Q: What does PET-OMat-S (machine-learned potential) give for Co5Ge3 in Cmmm?
A: The compression modulus is 181 GPa.

Task: estimate the MACE-MPA-0 (machine-learned potential) result for MgZrRuRh in P-42m.
Answer: compression modulus 149 GPa

Task: estimate the r²SCAN result for hexagonal ordered Sn0.5Ge0.5 in P63mc.
Answer: compression modulus 55 GPa

Task: estimate the GGA-PBEsol result for cubic Cu5Sc in F-43m.
Answer: compression modulus 140 GPa

Task: estimate the GGA-PBEsol result for Lu3RuGa2Zn3 in P-62m (on the lattice of Sc3RuGa2Zn3).
Answer: compression modulus 125 GPa

Q: What does r²SCAN give for cubic AuGeRh2 in Fm-3m (on the lattice of Rh2CuGe)?
A: The compression modulus is 383 GPa.

Task: estimate the PET-OMat-S (machine-learned potential) result for HfTi3Al8 in Cm.
Answer: compression modulus 104 GPa

Measurements on AsSeU (P4/nmm) find a bulk modulus of 99 GPa.
Q: What does GGA-PBEsol give for tetragonal AsSeU in I4/mmm?
A: The compression modulus is 96 GPa.

Task: estimate the r²SCAN result for tetragonal Au2CuSnTe4 in I-42m.
Answer: compression modulus 55 GPa

Task: estimate the PET-OMat-S (machine-learned potential) result for orthorhombic CdGaMgTi in Pmmm (on the lattice of MgTiZnGa).
Answer: compression modulus 122 GPa

Task: estimate the GGA-PBEsol result for trigonal CaMgPd2Si2 in P-3m1.
Answer: compression modulus 87 GPa

Task: estimate the PET-OMAD-S+D3(BJ) (machine-learned potential) result for trigonal Ga2InSe2Te in P3m1.
Answer: compression modulus 36 GPa

Q: What does HSE give for orthorhombic MgPt2 in Pnma?
A: The compression modulus is 173 GPa.

Q: What does rev-vdW-DF2 give for KHCl2 in P21/m (on the lattice of TlHCl2)?
A: The compression modulus is 7 GPa.

Q: What does GGA-PBEsol give for NbCu2Al in Fm-3m?
A: The compression modulus is 166 GPa.

Task: estimate the MACE-MPA-0 (machine-learned potential) result for Ta2Os in P-3m1.
Answer: compression modulus 307 GPa

Task: estimate the MACE-MPA-0 (machine-learned potential) result for VCr4Mo2 in R-3m.
Answer: compression modulus 277 GPa

Q: What does HSE give for tetragonal CoMo2Rh in P4/mmm?
A: The compression modulus is 299 GPa.

Task: estimate the PET-OMat-S+D3(BJ) (machine-learned potential) result for triclinic HfPtSe8Zr2 in P1.
Answer: compression modulus 38 GPa

Q: What does PET-OMat-S (machine-learned potential) give for monoclinic Ir8Ni3 in C2/m?
A: The compression modulus is 300 GPa.

Task: estimate the SevenNet-0 (machine-learned potential) result for rhombohedral Al2Cu4Ni in R-3m.
Answer: compression modulus 114 GPa

Task: estimate the GGA-PBEsol result for tetragonal C2OZr6 in P42/mnm.
Answer: compression modulus 170 GPa

Q: What does EAM (force field) give for trigonal Co2NiPd3 in P3m1?
A: The compression modulus is 171 GPa.

Q: What does GGA-PBEsol give for monoclinic HNaS in P21/m?
A: The compression modulus is 23 GPa.